[PBE0-D3(BJ) on r2SCAN+rVV10 geometries] a-GeSe2, reaction Se-Se + CH3OH → Se-OCH3 + H-Se of one molecule with one Se-Se bond, at one 2.35 Å bond picked as typical, with the attacked Se bonded to 1 Se and 1 Ge, and the leaving Se to 1 Se and 1 Ge at an angle of 97° to the bond (remark: a learned potential made the glass): calculated HOMO–LUMO gap at Γ of the initial molecule-free cell = 2.03 eV, calculated Γ-point electronic gap of the cell in the initial state (molecule in place, not yet reacted) = 2.04 eV, calculated zone-center band gap of the transition-state supercell = 2.07 eV, calculated Γ–Γ gap of the periodic cell in the product configuration = 2.03 eV
[r2SCAN+rVV10] AbA–BcB stacking of bilayer MoSSe with its Se-Mo-S sheets in Se-to-Se contact, under a vertical pressure of 1 GPa, sites lettered from the bottom, anions in capitals (remark: not checked against measurements): interlayer spacing d (between the facing atomic planes) = 3.184 Å, potential step (top vacuum minus bottom vacuum) = -47.6 mV, rigid-layer shear mode frequency = 20.4 1/cm, layer-breathing mode (LBM) frequency for rigid layers = 36.9 1/cm, VB splitting at K (top two bands) = 56 meV, average electrostatic potential at the top-layer atoms relative to the bottom-layer atoms = -44.7 mV
[r2SCAN+rVV10] orthorhombic Sb2Se3 in Pnma, Pd on Sb's site, on the 4c site with 5 Se neighbours at a mean 2.84 Å: shortest Pd–Se bond length, q = -3 = 2.43 Å, displacement of Pd from the lattice site in charge state -3 = 1.43 Å
[DD-PBE0 on HSE06 geometries] AlN (aluminium nitride), Be–C complex (Be_Al–C_N), charge +1, spin 1/2, about Cs symmetry, nucleus: Al with 4 N at 1.87 to 2.02 Å, 3.0 Å from the atom with the most spin, mean of 2 alike (remark: this charge is never the stable one): aluminum-27 nuclear quadrupole coupling eQV_zz/h = 9.51 MHz, spin-up minus spin-down electron count in the atom's Voronoi cell = 0.017 electrons